Simulation summary

RPBE gives Al diffusing along the (10-12)[1-210] STGB of hcp Ru (remark: the same calculation in r2SCAN missed its lab check) a ΔE_sub of Al relative to the most stable Al state there of 0.00 eV, an energy of the Al_Ru–V_Ru pair relative to the most stable Al state there of 1.31 eV and an energy of the Al interstitial/interstitialcy relative to the lowest-energy Al configuration there of 3.58 eV.
RPBE gives intergranular diffusion of Al along the Σ5 (210)[001] symmetrical tilt boundary in fcc Ir (remark: the same calculation in r2SCAN missed its lab check) a ΔE_sub of Al relative to the most stable Al state there of 0.00 eV, an energy of the Al_Ir–V_Ir pair relative to the most stable Al state there of 1.21 eV and an energy of the Al interstitial/interstitialcy relative to the lowest-energy Al configuration there of 0.95 eV.